Simulation summary

formula	space group	case	method	work function [eV]	experiment
Ti2NbZn(101) surface	I4/mmm, no. 139	-	r2SCAN+rVV10	3.88	-
bcc Fe(310) surface	-	-	r2SCAN+rVV10	4.09	Fe (bcc, Im-3m): work function = 4.7 eV (photoelectric)
Hg8In	C2/m	(11-1) surface	r2SCAN+rVV10	4.43	-
MgRu2P(021) surface	Cmcm, no. 63	-	DFT (r2SCAN)	4.61	-
Nb4CoSi(310) surface	P4/mcc, no. 124	without spin polarization	DFT (r2SCAN)	4.06	-
bcc Cr(110) surface	-	-	DFT (r2SCAN)	4.67	Cr (bcc, Im-3m): work function = 4.6 eV
Zr3CdO(021) surface	Cmcm, no. 63	-	DFT (r2SCAN)	4.08	-
Y3CBi(110) surface	Cmmm, no. 65	-	DFT (r2SCAN)	3.07	-
Zr2Ta2C3(201) surface	C2/m, no. 12	-	DFT (r2SCAN)	3.70	-
Mn3Al2B2(101) surface	Cmmm, no. 65	-	DFT (r2SCAN)	4.65	-
Zr2Fe3Si(10-10) surface	P63/mmc, no. 194	-	DFT (r2SCAN)	3.87	-
Y2PdGa(10-1) surface	P21/m, no. 11	-	DFT (r2SCAN)	3.21	-
TlSn2Se3(103) surface	Immm, no. 71	-	r2SCAN+rVV10	4.40	-
Sc5Rh(001) surface	C2/m, no. 12	-	DFT (PBEsol)	3.31	-
Na6HgBi5(132) surface	Cmmm, no. 65	-	DFT (r2SCAN)	3.51	-
Y5Ge6(010) surface	Cmmm, no. 65	-	DFT (r2SCAN)	2.86	-